According to PBEsol, ordered CsAl0.5Ga0.5S2 in No. 5 (-1.2% isotropic strain within the (001) plane) has a directionally averaged hole effective mass (harmonic mean) of 1.873 m0, a total energy per atom referenced to zero strain of 1.213 meV/atom and a mean in-plane stress (negative in compression) of -0.385 GPa. At the PET-OMAD-S (machine-learned potential) level, β-tin Si (+2% (001) biaxial strain, out-of-plane dimension fixed) shows a minimum optical phonon frequency ω_min at the Γ point (imaginary modes negative) of 131.7 cm^-1.